Simulation summary

[LDA] Ta₂Mo₄CN₅ (P3m1), +2% biaxial strain in the (0001) plane, other dimensions held: average DOS within approximately ±0.4 eV of the Fermi level = 0.411 states/eV per atom
[PET-OMat-S+D3(BJ) (machine-learned potential)] SnCl₄ (C2/c): V/N = 27 Å^3/atom
[r2SCAN] Bi₂V₄O₁₁ (C2/m): largest single-site spin moment (m_max) = 1.090 μ_B
[PET-OMat-S (machine-learned potential)] CdZn₃S₃Se (R3m), -1% uniaxial strain along [0001]: V/N = 22 Å^3/atom
[PBE+D3(BJ)] Re2S3Se (P3m1): volumetric mass density = 8.781 g/cc, ⟨d_NN⟩ = 2.414 angstrom, a-axis lattice constant = 3.131 angstrom, unit cell dimension c = 12.19 angstrom, avg. NN distance at the Re site (6 neighbors) = 2.434 angstrom
[r2SCAN] VTaWC₃ (P3m1): D(E_F) = 0.461 states/eV per atom
[PBE+D3(BJ)] TiVS4 (P-3m1): volumetric mass density = 3.706 g/cc, ⟨d_NN⟩ = 2.374 angstrom, a-axis lattice constant = 3.261 angstrom, unit cell dimension c = 11.05 angstrom, avg. NN distance at the V site (6 neighbors) = 2.360 angstrom
[LDA] NiIr (Imma) (remark: doubtful: it includes the strain energy of another functional's geometry): E − E(P4/mmm ordering) = 24.07 meV atom⁻¹